| Crystal | Case | Theory | Remark | Result |
|---|---|---|---|---|
| S substituting for Ti at the coincidence interface of C54 TiSi2(001) with bcc Ta(110) | one solute atom per 1.18 nm², matched at 6:15 surface cells, rotated by 10.7°, Ta strained by 1.6% and 0.2%, with a the shortest axis and c the longest | RPBE | the same calculation in r2SCAN missed its lab check; an idealized interface, with no sites tried inside the Ta; the conductor would break within itself first | effect of solute on work of separation, per solute atom, Rice-Wang (positive = cohesion-enhancing, negative = embrittling), Ta-side fracture surface carrying the solute -3.34 eV |
| a shorted capacitor of tetragonal (P4mm) PbTiO3 (001) between V(001) electrodes | 17 cation planes thick, ending in PbO, bcc V strained to fit the film, abrupt single-domain model | r²SCAN+rVV10 | not checked against measurements; the electrode is strained by up to 7.9% | out-of-plane lattice strain in the center of the film relative to bulk under the same in-plane strain 0.9 % |
| cubic diamond (carbon) | substitutional boron paired with substitutional aluminum (BC–AlC), charge 0, C3v symmetry | r²SCAN | - | mean separation of the defect's boron atom from 3 neighbouring carbon atoms 1.519 Å; net μ_spin 0 μB |
| (111)-plane intrinsic stacking fault in a random InP₀.₅As₀.₅ solid solution with the zinc blende structure | without segregation | r²SCAN | - | normal expansion of the fault 0.019 Å |
| gas-phase dissociation W(CO)4(NCMe)⁺ → W(CO)4 + MeCN⁺ | NCMe: acetonitrile | ωB97M-V//ωB97X-D3(BJ) | not checked against measurements; far from the other functionals | 0 K dissociation energy 6.60 eV |
| a 5-layer stack of WSe2 in AbA CaC BcB CbC BcB stacking | sites lettered from the bottom, anions in capitals | HSE06 on r²SCAN+rVV10 geometries | not checked against measurements | Γ-point valence band edge referenced to the upper vacuum level -5.220 eV; VBM weight on layer 1 from the bottom 12 %; VBM weight on layer 2 from the bottom 38 %; VBM weight on layer 3 from the bottom 32 %; VBM weight on layer 4 from the bottom 15 %; VBM weight on layer 5 from the bottom 2 % |
| clean Mo(110) surface | reaction [C6H5N]H* + Hf(NMe2)4 → [C6H5N]Hf(NMe2)3* + HNMe2 (Hf(NMe2)4 = tetrakis(dimethylamido)hafnium) at a full inhibitor layer of aniline (bound by aniline → C6H6N* + ½ H2; 2.6 per nm²), 1.54 nm² cell, gas at 10 Pa | transition-state theory on rev-vdW-DF2//r²SCAN+rVV10 | not checked against measurements; with estimated vibrations | Arrhenius activation energy Ea with the adsorbed state as initial state, T = 250 °C 1.37 eV; log k (base 10, k in s⁻¹) for the surface reaction from the adsorbed state at 250 °C -4.0; log10(k_−1/s⁻¹) for the reverse step at 250 °C 1.9; log10 γ (γ = reaction probability per collision) at 250 °C -16.9 |
| gaseous WCl5(thf) | thf: tetrahydrofuran | PBE0-D3(BJ) | - | dipole moment 7.12 D; HOMO energy level -6.44 eV; calculated HOMO–LUMO gap 2.38 eV; zero-point vibrational energy (ZPVE) 331.8 kJ/mol; S°_298 526 J/(mol K); harmonic frequency of the strongest IR band 356 cm^-1 |
| gaseous MoSF4 | name: tetrafluorosulfidomolybdenum | CCSD(T)//ωB97X-D3(BJ) | not checked against measurements | vertical IP 12.17 eV; adiabatic ionization energy (rearranged cation) 11.24 eV; vertical electron affinity EA_v 2.67 eV; adiabatic electron affinity (AEA) 3.19 eV; negative-ion vertical detachment energy 3.51 eV |
| Mo(CO)₆ adsorbed on the hydroxylated (-111) surface of monoclinic HfO₂ carrying 2.3 terminal OH, 2.3 bridging OH and 2.3 H₂O per nm² | coverage 0.76 per nm², intact | RPBE-D3//r²SCAN+rVV10 | not checked against measurements | binding energy to the surface (negative if bound) -0.48 eV |
| surface-bound CO on aluminum-terminated Al₃Ta(110) | - | RPBE//rev-vdW-DF2 | the same calculation in rev-vdW-DF2 missed its lab check | ΔE_ads (negative for stable adsorption) -0.51 eV; formation energy taking CH₄(g), H₂O(g) and H₂(g) as reference states 2.21 eV |
| (NH₂ + H)/AlN(10-10) at full coverage (one NH₂ atop each surface Al, one H atop each surface N) | band of the C-C stretch of CH3 bonded to C (mixed with the rock of CH3 bonded to C; one mode per cell) at the reacting site after the step N-H* + Hf(NEtMe)4 → N-Hf(NEtMe)3* + HNEtMe, 0.9 nm² cell | GGA-PBEsol | not checked against measurements; the product may have lower forms; rough, from few k-points | integrated IR absorption intensity per cell, summed over both in-plane polarisations 2.7 km/mol |